First-principles data

We ran r2SCAN+rVV10 on Ba2(CN2)ICl [Cm] and found that its Bader volume averaged over Ba sites is 27.6 Å³, its Bader volume averaged over C sites is 7.5 Å³, its Bader volume averaged over N sites is 19.4 Å³, its Bader volume averaged over I sites is 55.8 Å³ and its Bader volume averaged over Cl sites is 36.4 Å³. We ran DFT-r2SCAN on rhombohedral SrCa3Pt8 [R3m] and found that its volume-specific absorption cross-section σ_abs/V of a small sphere in H₂O (400–700 nm) is 20 μm²/μm³ and its volume-specific absorption cross-section σ_abs/V of a small sphere in H₂O (700–1350 nm) is 4.9 μm²/μm³. We ran DFT-r2SCAN on orthorhombic Cs2RbSrF5 [Immm] and found that its nearest-neighbour bond length d(Sr–F) is 2.32 angstrom, its nearest-neighbour bond length d(Cs–F) is 2.86 angstrom and its nearest-neighbour bond length d(Rb–F) is 3.35 angstrom. When the 121Sb Mössbauer resonance in tetragonal LaNiSb2 [I4/mmm] is calculated with DFT-r2SCAN, the average Mössbauer isomer shift (IS) referenced to InSb is 0.18 mm/s.